DFT results

Crystal; Space group; Case; Method; Result
Ca2Pd9Bi; P4/mmm; neutral Pd vacancy (site 2 of 4), 24-atom cell; DFT (PBEsol); density of states within about 0.4 eV of the Fermi level 0.623 states/eV per atom
fluorite-type platinum dialuminide; Fm-3m; Co replacing Al (CoAl), sublattice concentration 1/16; r2SCAN meta-GGA; "density of states within about 0.4 eV of the Fermi level 0.409 states/eV per atom; spin polarisation near the Fermi level -7.36 %; net spin moment of the cell 1.86 μB; largest spin moment on one atom 2.035 μB"
tetragonal Zr3NbAl12; P4mm; -; mTASK; density of states within about 0.4 eV of the Fermi level 0.243 states/eV per atom
orthorhombic Y4PtAl3; Pmm2; neutral Al on the Pt site (AlPt), supercell size: 32 atoms; r2SCAN meta-GGA; density of states within about 0.4 eV of the Fermi level 0.778 states/eV per atom